crystal, functional, remark, static relative permittivity εr
PbO-doped Ta2O5 glass (13.1 mol% PbO), r2SCAN meta-GGA, a learned potential made the glass, 19.245